At the PBEsol+SOC level, V3Re5 in P4/mmm shows a density of states N(E) averaged over approximately EF ± 0.2 eV of 0.814 states/eV per atom.
According to r2SCAN+D3(BJ), C10H10Cl4N2Pt in C2/m, #12 (remark: without LO-TO splitting) has an ω_max(Γ) of 3251 cm⁻¹.